First-principles data

We ran DFT-PBE on cubic Pd12In3Pb [Im-3m] and found that its mixing energy relative to Pd3In and Pd3Pb in the Pm-3m structure is 4.184 meV per atom.